{"formula": "Sr2Rh4PdSb3", "sg": "P-4m2, no. 115", "case": "neutral Sr vacancy (VSr), relative to the pure elements, supercell of 30 atoms", "xc": "hybrid DFT (HSE06)", "remark": "doubtful: it includes the strain energy of another functional's geometry", "formation energy [eV]": 3.63}
{"formula": "Mg6In2N", "sg": "Fm-3m, no. 225", "case": "neutral In on the N site (InN), relative to the pure elements, supercell of 72 atoms", "xc": "DFT (r2SCAN)", "remark": "doubtful", "formation energy [eV]": 3.92}
{"formula": "Pd6Au5Al", "sg": "Immm, no. 71", "case": "neutral Pd vacancy (VPd) (next to 2 Al, 6 Au and 5 Pd), relative to the pure elements, supercell of 24 atoms", "xc": "DFT (PBEsol)", "remark": "doubtful: it relaxed to a cell whose proportions differ from the given one's by over 8%", "formation energy [eV]": 1.25}
{"formula": "W3MoS2Te6", "sg": "Pmm2, no. 25", "case": "neutral S vacancy (VS), relative to the pure elements, supercell of 24 atoms", "xc": "hybrid DFT (HSE06)", "remark": "doubtful: it includes the strain energy of another functional's geometry", "formation energy [eV]": 3.67}
{"formula": "SrMgZn2Ge2", "sg": "P-3m1, no. 164", "case": "neutral Ge vacancy (VGe), relative to the pure elements, supercell of 24 atoms", "xc": "DFT (r2SCAN)", "formation energy [eV]": 1.76}
{"formula": "V6MoFe", "sg": "Pm-3, no. 200", "case": "neutral Fe vacancy (Vac_Fe), relative to the pure elements, supercell of 32 atoms", "xc": "hybrid DFT (HSE06)", "remark": "doubtful: it includes the strain energy of another functional's geometry", "formation energy [eV]": 2.16}
{"formula": "Ga6PAs2Sb3", "sg": "P3m1", "case": "neutral Sb-on-P antisite, 48-atom cell, from the pure elements", "xc": "hybrid DFT (HSE06)", "remark": "doubtful: it includes the strain energy of another functional's geometry", "formation energy [eV]": 0.30}
{"formula": "BaPbZr2O6", "sg": "Cm", "case": "neutral O vacancy (site 3 of 4), 30-atom cell, from the pure elements", "xc": "DFT (PBEsol)", "formation energy [eV]": 4.96}
{"formula": "TeSe2", "sg": "C2, no. 5", "case": "neutral Te on the Se site (TeSe), 24-atom cell, Te-rich growth conditions", "xc": "rVV10", "formation energy [eV]": 0.06}
{"formula": "In2Al5Sb7", "sg": "Imm2", "case": "neutral Al vacancy (site 2 of 3), 28-atom cell, from the pure elements", "xc": "DFT (r2SCAN)", "remark": "doubtful: it includes the strain energy of another functional's geometry", "formation energy [eV]": 2.84}
{"formula": "Au4In2Sb", "sg": "P21/m", "case": "neutral In-on-Au antisite (10-fold site), 28-atom cell, from the pure elements", "xc": "DFT (LDA)", "remark": "doubtful: it includes the strain energy of another functional's geometry", "formation energy [eV]": -0.29}
{"formula": "La3InSn3", "sg": "P-1, no. 2", "case": "neutral In vacancy (VIn), relative to the pure elements, supercell of 28 atoms", "xc": "hybrid DFT (HSE06)", "remark": "doubtful: it includes the strain energy of another functional's geometry", "formation energy [eV]": 1.09}
{"formula": "Mg3Gd", "sg": "Fm-3m, no. 225", "case": "neutral Mg on the Gd site (MgGd), 32-atom cell, Mg-rich growth conditions", "xc": "MS0", "remark": "not the ground state; doubtful: it includes the strain energy of another functional's geometry", "formation energy [eV]": -0.04}
{"formula": "TiW2Mo4Al", "sg": "R-3m, no. 166", "case": "neutral Al on the Ti site (AlTi), relative to the pure elements, supercell of 32 atoms", "xc": "MACE-MPA-0 (machine-learned potential)", "formation energy [eV]": 0.59}
{"formula": "BiRhBr6", "case": "neutral Bi vacancy (VBi) in a sheet, relative to the pure elements, supercell of 32 atoms", "xc": "PET-OMat-S (machine-learned potential)", "formation energy [eV]": 4.54}
{"formula": "In7GaSe6S2", "sg": "P3m1, no. 156", "case": "neutral S self-interstitial (S_i), relative to the pure elements, supercell of 48 atoms", "xc": "N12", "remark": "doubtful: it includes the strain energy of another functional's geometry", "formation energy [eV]": 0.99}
{"formula": "Ga4Al4P7As", "sg": "R3m, no. 160", "case": "neutral Ga vacancy (VGa) (site 1 of 4), relative to the pure elements, supercell of 48 atoms", "xc": "DFT (LDA)", "remark": "doubtful: it includes the strain energy of another functional's geometry", "formation energy [eV]": 4.50}
{"formula": "Sr2Rh4ZnSn3", "sg": "P-4m2, no. 115", "case": "neutral Zn on the Sn site (ZnSn) (4-fold site), relative to the pure elements, supercell of 30 atoms", "xc": "WC", "remark": "doubtful: it includes the strain energy of another functional's geometry", "formation energy [eV]": 0.70}
{"formula": "In5AlP5Sb", "sg": "P3m1", "case": "neutral In-on-P antisite (site 2 of 5), 48-atom cell, from the pure elements", "xc": "mBEEF", "remark": "doubtful: it includes the strain energy of another functional's geometry", "formation energy [eV]": 2.81}
{"formula": "HfZrTiPdNi3As4", "sg": "P1, no. 1", "case": "neutral As vacancy (VAs) (7-fold site), relative to the pure elements, supercell of 33 atoms", "xc": "DFT (LDA)", "remark": "doubtful: it includes the strain energy of another functional's geometry", "formation energy [eV]": 4.37}
{"formula": "Mg2Ir3Zn3", "sg": "Amm2, no. 38", "case": "neutral Ir vacancy (VIr) (site 1 of 2), relative to the pure elements, supercell of 24 atoms", "xc": "PET-OMat-S (machine-learned potential)", "formation energy [eV]": 0.89}
{"formula": "LiCaSb", "sg": "Pnma", "case": "neutral Li vacancy, 24-atom cell, from the pure elements", "xc": "DFT (r2SCAN)", "formation energy [eV]": 1.73}
{"formula": "Mo2S3Se", "sg": "R3m, no. 160", "case": "neutral Mo vacancy (VMo) (site 4 of 4), relative to the pure elements, supercell of 36 atoms", "xc": "rVV10", "formation energy [eV]": 4.96}
{"formula": "CaYSe2F", "sg": "P4/nmm, no. 129", "case": "neutral Se vacancy (VSe) (next to 1 Y), relative to the pure elements, supercell of 30 atoms", "xc": "DFT (LDA)", "remark": "doubtful: it includes the strain energy of another functional's geometry", "formation energy [eV]": 2.19}